Computed values

(101)-oriented alpha-cristobalite SiO2 with 4.9 Q3 Si-OH surface sites per nm², band of the antisymmetric C-H stretch of CH3 bonded to C (4 modes per cell) at the reacting site after the step O-HfCl3* + iPrOH → O-HfCl2(OiPr)* + HCl (earlier: HfCl4 binds at O-H and loses Cl as HCl), cell area 1.6 nm² by DFT (PBEsol) (remark: such values missed their lab check in r2SCAN+rVV10; another conformer than in r2SCAN+rVV10; the product may have lower forms) → intensity-weighted band center in the harmonic approximation 3041 1/cm
intermediate in the formation of W(OH)4Br and HBr from W(OH)3Br2 and H2O by vapor-phase protonolysis, doublet, whose only reacting bonds are the old H-O and the new W-O by PBE0-D3(BJ)//ωB97X-D3(BJ) (remark: not checked against measurements; strong spin-orbit coupling is left out) → relative enthalpy at 298 K (vs. separated reactants) -23.6 kJ mol⁻¹